1. trigonal Sn3Se4Te2 [P3m1, No. 156]: HSE06+D3(BJ) V/N 26.4 A^3/atom
2. PbSi3CGe3 [R3m]: PET-OMat-S (machine-learned potential) V/N 21.2 A^3/atom